Simulation summary

formula & case & method & remark & C_Q (e²qQ/h) of ⁷¹Ga [MHz] & quadrupole asymmetry parameter η \\
\hline
amorphous InGaZnO4 (cooled at 270 K/ps) & Ga atom (bonded to 4 O; 3.08 Å from the defect) at interstitial H (charge -1; as a hydroxyl; nearest metals Zn at 2.5 Å, Ga at 2.8 Å, In at 2.9 Å, Zn at 3.0 Å and Ga at 3.1 Å) & r²SCAN & such values missed their lab check; a learned potential made the glass; metals trap two of the electrons, and in HSE06 such forms are almost never as stable as charge +1; includes a lasting rearrangement of the glass & 16.5 & 0.65 \\